First-principles data

Rh$_7$Y$_4$Ge$_6$ (Im$\bar{3}$m) | r²SCAN | formation enthalpy: -1.00 eV per atom
Mg$_2$CuO$_2$Cl$_2$ (I4/mmm) | r²SCAN | formation enthalpy: -1.65 eV per atom